crystal & symmetry & case & functional & remark & Arrhenius activation energy at 300 °C of the net-transport (not tracer) diffusivity of Co [eV] \\
\hline
cubic CoSi$_2$ & Fm$\bar{3}$m, No. 225 & 0.2 at.% Si-rich & RPBE + transition-state theory with r2SCAN vibrations & the same calculation in r2SCAN missed its lab check on diffusion in compounds; a lower path may exist & 2.30 \\